Within r2SCAN, the asymmetric 40.5° grain boundary (5 -14 3)/(-5 -13 6) (Σ23) in CsCl-type ScAl (remark: may depend on the cell's size) is found to have an excess volume divided by interface area, δV of 0.37 Å, a min. Al-Al interatomic distance, d_min of 2.55 Å, a shortest Al–Sc interatomic distance of 2.68 Å and a min. Sc-Sc interatomic distance, d_min of 3.02 Å.

Within r2SCAN, the asymmetric 21.8° tilt grain boundary about [0001], (5 -8 3 0)/(1 -1 0 0) in hcp Ru is found to have an excess volume divided by interface area, δV of 0.30 Å and a min. Ru-Ru interatomic distance, d_min of 2.38 Å.

the asymmetric 87° grain boundary (1 -1 4)/(-1 1 -1) in L10 TiAl was studied in r2SCAN (remark: without spin, though a magnetic state lies lower; its electronic or magnetic state is unsure), where its excess volume divided by interface area, δV equals 0.24 Å, its min. Al-Al interatomic distance, d_min equals 2.53 Å, its shortest Al–Ti interatomic distance equals 2.59 Å and its min. Ti-Ti interatomic distance, d_min equals 2.46 Å.

Within r2SCAN, the stacking fault on (1 1 0) with displacement vector 1/4[1 -1 1] in C11b MoSi2 is found to have an excess volume divided by interface area, δV of -0.08 Å, a min. Si-Si interatomic distance, d_min of 2.57 Å, a shortest Si–Mo interatomic distance of 2.57 Å and a min. Mo-Mo interatomic distance, d_min of 3.16 Å.

the a fault with a vector of about [0.58 -0.66 0.5], which began as the Rh-rich antiphase boundary on (2 1 0) with displacement vector 1/2[1 -1 1] in CsCl-type RhAl was studied in r2SCAN (remark: it slid to another displacement vector as it relaxed), where its excess volume per area (against the perfect crystal with as many atoms) equals 0.32 Å, its min. Al-Al interatomic distance, d_min equals 2.77 Å, its shortest Al–Rh interatomic distance equals 2.51 Å and its min. Rh-Rh interatomic distance, d_min equals 2.82 Å.

Within r2SCAN, the asymmetric 41.0° grain boundary (1 -11 7)/(3 -3 1) (Σ57) in fcc Cu (remark: a lower structure may exist) is found to have an excess volume divided by interface area, δV of 0.28 Å and a min. Cu-Cu interatomic distance, d_min of 2.28 Å.

the asymmetric 90° grain boundary (1 0 0)/(0 1 0) in δ-Ni2Si was studied in r2SCAN, where its excess volume divided by interface area, δV equals 0.21 Å, its min. Si-Si interatomic distance, d_min equals 2.57 Å, its shortest Si–Ni interatomic distance equals 2.19 Å and its min. Ni-Ni interatomic distance, d_min equals 2.31 Å.

the [111] asymmetric tilt GB, 56.4°, (-5 9 -4)/(-18 7 11), in fcc Rh was studied in r2SCAN (remark: may depend on the cell's size), where its excess volume divided by interface area, δV equals 0.26 Å and its min. Rh-Rh interatomic distance, d_min equals 2.40 Å.

Within r2SCAN, the asymmetric 33.6° grain boundary (-2 -13 5)/(-3 -3 2) (Σ33) in fcc Au is found to have an excess volume divided by interface area, δV of 0.42 Å and a min. Au-Au interatomic distance, d_min of 2.68 Å.

the asymmetric 35.4° grain boundary (1 -4 1)/(-11 -4 5) (Σ27) in bcc Mo was studied in r2SCAN, where its excess volume divided by interface area, δV equals 0.23 Å and its min. Mo-Mo interatomic distance, d_min equals 2.41 Å.

the asymmetric 35.4° grain boundary (1 -4 1)/(-11 -4 5) (Σ27) in CsCl-type OsAl was studied in r2SCAN, where its excess volume divided by interface area, δV equals 0.47 Å, its min. Al-Al interatomic distance, d_min equals 2.52 Å, its shortest Al–Os interatomic distance equals 2.39 Å and its min. Os-Os interatomic distance, d_min equals 2.42 Å.

the (3 1 0) boundary between antiphase domains offset by 1/2[1 -1 1] in CsCl-structure NiAl was studied in r2SCAN, where its excess volume divided by interface area, δV equals 0.05 Å, its min. Al-Al interatomic distance, d_min equals 2.69 Å, its shortest Al–Ni interatomic distance equals 2.38 Å and its min. Ni-Ni interatomic distance, d_min equals 2.52 Å.

Within r2SCAN, the asymmetric 46.4° grain boundary (12 -11 5)/(16 -3 -5) (Σ29) in fcc Ir is found to have an excess volume divided by interface area, δV of 0.34 Å and a min. Ir-Ir interatomic distance, d_min of 2.44 Å.

Within r2SCAN, the asymmetric 70° grain boundary (1 -1 0)/(5 -1 -12) in C11b WSi2 is found to have an excess volume divided by interface area, δV of 0.18 Å, a min. Si-Si interatomic distance, d_min of 2.37 Å, a shortest Si–W interatomic distance of 2.45 Å and a min. W-W interatomic distance, d_min of 2.70 Å.